DFT results

| Formula | Space group | Case | experimental value | Method | Remark | Theoretical minimum direct energy gap [eV] |
|---|---|---|---|---|---|---|
| InGa₂AlSb₄ | I4̄, no. 82 | +1% axial strain in the [110] direction | - | PBEsol+D3(BJ) | - | 0.177 |
| cubic dicalcium stannide | - | - | Ca2Sn (Pnma): band gap = 0.9 eV (298 K, from conductivity slope or optical absorption edge, not stated which) | M08-SO | - | 2.985 |
| Mg₂PbSiAs₄ | I4̄, no. 82 | - | - | PBEsol | - | 0.590 |
| CaO | P63mc | - | CaO (NaCl type, Fm-3m): smallest direct gap = 6.88 eV (single crystal, 2 K, direct gap at X point) | DD-RSH-CAM | - | 6.283 |
| trigonal silver dicyanamide (AgC₂N₃) | - | - | - | HSE06 | - | 4.696 |
| MgZnTe₂ | Pmc2₁, no. 26 | - | - | rMS-RPBEl | doubtful: the cell isn't fully relaxed | 1.871 |
| MgCdZnO₃ | P3̄m1, no. 164 | under uniaxial strain of -3% in the [0001] direction, other dimensions fixed | - | HSEsol | - | 2.798 |
| BeMg3O4 | I-42m | - | - | LDA | - | 4.137 |
| MgZn₂SSe₂ | I4̄m2, no. 119 | +1% (100) biaxial strain | - | N12-SX | - | 3.085 |
| Cs₅CuO₂Te | P4/mmm, no. 123 | - | - | GAM | - | 0.404 |
| ZnAl₆SnN₈ | P4̄2m, no. 111 | - | - | HSE06 | - | 3.447 |
| NiAs-type BaO | P63/mmc | - | BaO (NaCl type, Fm-3m): smallest direct gap = 3.98 eV (single crystal, 2 K, direct gap at X point) | B3LYP | - | 4.261 |
| BaSrSi | F4̄3m, no. 216 | - | - | HSE06 | - | 0.595 |
| KVCl₆ | R3̄, no. 148 | - | - | BEEF-vdW | - | 0.962 |
| Ga₇P₂AsSb₄ | R3m, no. 160 | - | - | r2SCAN0 | - | 0.773 |
| KHS | P21/m | - | - | HSE06 | - | 4.390 |